Calculated properties

We ran rev-vdW-DF2//r2SCAN+rVV10 on the etch step (*C)SiH3 + H(g) → *C• + SiH4(g) (H• breaking the last Si-C back bond, from the Si side; once the site has reacted with 2 H2) on H-terminated 4H-SiC(0001) (one H per surface Si atom) (0.98 nm² surface cell) (remark: r2SCAN+rVV10 missed its lab check on barriers; a lower path may exist; may include the relief of strain in an etched pit; on the hexagonally stacked one of this polytype's two terraces; semilocal DFT tends to lower or remove radicals' barriers) and found that its E(TS) − E(adsorbed products) is 2.27 eV.

When the ligand transfer F* + B(OCH3)3 → OCH3* + BF(OCH3)2, which hands OCH3 to a top La atom (originally bonded to 9 F) on LaF3 (0001) surface (1.33 nm² surface cell) is calculated with ωB97M-V//r2SCAN+rVV10 (remark: r2SCAN+rVV10 missed its lab check on barriers; a higher saddle may lie on the way; a lower path may exist; the saddle covers only a later part of the step; the saddle covers only part of the step), the reverse reaction barrier with the products still adsorbed is 0.74 eV.

When the etch step *Ta + *OH + HI(g) → *Ta-I + H2O(g) (HI turning OH into H2O) on amorphous Ta2O5 surface bearing 4.7 OH per square nanometer (r(Ta–O) 1.86, 1.90, 1.93, 1.97, 2.16 and 2.17 Å in the initial state, 1.27 nm² cell) is calculated with r2SCAN+rVV10 (remark: not checked against measurements; a higher saddle may lie on the way; one patch of a glass that a learned potential made; the saddle covers only a later part of the step; the saddle covers only part of the step; the surface is metastable, as it has a lower form), the E(TS) − E(adsorbed products) is 0.07 eV.

When the etch step *Cu + *OH + HCl(g) → *Cu-Cl + H2O(g) (HCl turning OH into H2O; once the site has reacted with 1 HCl) on bare Cu2O(111) (1.24 nm² cell) is calculated with RPBE//r2SCAN+rVV10 (remark: not checked against measurements; a barrierless path may exist; a higher saddle may lie on the way; other bonds change too; the saddle covers only a later part of the step; the saddle covers only part of the step; the surface is metastable, as it has a lower form), the E(TS) − E(adsorbed products) is 0.83 eV.

When the reaction CH3* + H* → CH4(g) (recombinative desorption) at facing atoms of two dimer rows (Si-CH3 and Ge-H) on otherwise clean Si(001)-2×1 (2.36 nm² cell) is calculated with rev-vdW-DF2//r2SCAN+rVV10 (remark: r2SCAN+rVV10 missed its lab check on barriers; a bare dimer is flat rather than buckled in some state; a spin crossing wasn't calculated; a structure isn't fully relaxed), the E(TS) − E(adsorbed products) is 0.85 eV.

When the etch step (*Si)(*SiH)2SiH + H2O(g) + H2O(g) → (*SiH)2SiH(OH) + *SiH + H2O(g) (H2O breaking the Si-Si back bond, with a second H2O as the proton's relay) on Si(110) with a monolayer of H (one on each outermost Si atom) (1.25 nm² surface cell) is calculated with HSE06-D3(BJ)//r2SCAN+rVV10 with a ωB97M-V cluster correction (remark: r2SCAN+rVV10 missed its lab check on barriers; a higher saddle may lie on the way; a lower path may exist; the saddle covers only a later part of the step; the saddle covers only part of the step), the E(TS) − E(adsorbed products) is 1.87 eV.

We ran RPBE//r2SCAN+rVV10 on the reaction Zn(C2H5)2(g) + NH2* → NH(ZnC2H5)* + C2H6(g) (exchange with a surface group; the two bonds swap partners) at a surface Ga atom on GaN (10-10) surface, otherwise clean (H on an adjacent N, 1.32 nm² surface cell) (remark: not checked against measurements; a barrierless path may exist; a higher saddle may lie on the way; the saddle covers only a later part of the step; the saddle covers only part of the step) and found that its reverse activation barrier measured from the adsorbed final state is 0.61 eV.

When the reaction H2 → H* + H* (dissociative adsorption) on clean rutile TiO2(110) (1.15 nm² surface cell) is calculated with RPBE//r2SCAN+rVV10 (remark: r2SCAN+rVV10 missed its lab check on barriers; a product with both H on O may be much lower; sensitive to the slab's thickness), the activation energy for the back reaction is 0.33 eV.

When the reaction Ru(EtCp)2 → Ru(EtCp)* + EtCp* (dissociative adsorption) on pristine Ru(0001) surface (1.01 nm² surface cell) is calculated with RPBE//r2SCAN+rVV10 (remark: r2SCAN+rVV10 missed its lab check on barriers; a higher saddle may lie on the way; crowded by its periodic images; the saddle covers only a later part of the step; the saddle covers only part of the step), the activation energy for the back reaction is 1.37 eV.

We ran HSE06 on a Si dangling bond (backed by three Si) near the interface of Al2O3 on Si(001) (0.5 Å into the Si from interface 2, the lower (001) face of Si against Al2O3, total charge 0, reaction: Si-H + H2O → Si-OH + H2) (remark: one path at one site in one model; not checked against measurements) and found that its barrier height for the reverse reaction is 2.14 eV.

We ran RPBE//r2SCAN+rVV10 on the etch step CCl4(g) → CCl3 (on 1 Ru) + Cl (on 1 Ru), where the CCl3 is held only through its Cl, with no bond from its C to the surface (CCl4 breaking its C-Cl bond) on clean RuO2(110) slab (1.18 nm² surface cell) (remark: not checked against measurements; a far lower form of the product probably exists; its electronic state is in doubt; r2SCAN+rVV10's magnetism here may be an artefact) and found that its energy barrier for the back reaction is 0.07 eV.

We ran ωB97M-V//r2SCAN+rVV10 on the reaction S-H* + SiMe3(NMe2) → S-SiMe3* + HNMe2 (first ligand exchange) on zinc-blende ZnS(110) with 1 ML of H2S (one per surface Zn), one third dissociated to SH + H (1.22 nm² surface cell) (remark: r2SCAN+rVV10 missed its lab check on barriers; a barrierless path may exist; a higher saddle may lie on the way; a lower path may exist; the reference surface relaxed to a lower form; the saddle covers only a later part of the step; the saddle covers only part of the step) and found that its reverse activation barrier measured from the adsorbed final state is 1.12 eV.

When the etch step *Zr + *OH + HBr(g) → *Zr-Br + H2O(g) (HBr turning OH into H2O; once the site has reacted with 1 HBr) on clean monoclinic ZrO2(001) surface (1.07 nm² surface cell) is calculated with RPBE//r2SCAN+rVV10 (remark: not checked against measurements; a lower path may exist; other bonds change too; the barrier may be largely the molecule's release from another site; the path doesn't form the gaseous product; the surface is metastable, as it has a lower form), the E(TS) − E(adsorbed products) is 1.52 eV and the overall energy barrier (largest increase from any state to a subsequent one, including desorption) is 0.82 eV.

We ran RPBE//r2SCAN+rVV10 on the etch step (*N)3Si(NH2) + HF(g) → (*N)2SiF(NH2) + *NH (HF breaking the Si-N back bond) on a-Si3N4 (NH2 areal density = 4.3 nm⁻², NH areal density = 4.3 nm⁻²) (Si site with initial Si-N bond lengths of 1.73, 1.73, 1.79 and 1.79 Å, cleavage of the 1.79 Å bond, 1.16 nm² surface cell) (remark: r2SCAN+rVV10 missed its lab check on barriers; a higher saddle may lie on the way; its edge-sharing tetrahedra may be unusually reactive; one patch of a glass that a learned potential made; one site of one small amorphous model; the product has a lower form; the surface is metastable, as it has a lower form) and found that its energy barrier for the reverse reaction is 1.77 eV.

We ran HSE06-D3(BJ)//r2SCAN+rVV10 on the reaction O-H* + SiMe3(NMe2) → O-SiMe3* + HNMe2 (first ligand exchange) on α-quartz SiO2(10-10) with 7.6 vicinal silanols per nm² (1.31 nm² surface cell) (remark: r2SCAN+rVV10 missed its lab check on barriers; a barrierless path may exist; a higher saddle may lie on the way; a lower path may exist; other bonds change too; the saddle covers only a later part of the step; the saddle covers only part of the step) and found that its reverse activation barrier measured from the adsorbed final state is 1.81 eV.

When an O vacancy near the interface of SiO2 on Si0.5Ge0.5(001) strained to Si (2.0 Å into the amorphous SiO2 from interface 1, total charge 0, reaction: Si-Si + HF → Si-F + H-Si) is calculated with HISS (remark: one path at one site in one model; an end point may not be fully relaxed; more than one step, with one saddle converged; the path dips below its end; the products have a lower arrangement; not checked against measurements), the barrier height for the reverse reaction is 1.95 eV.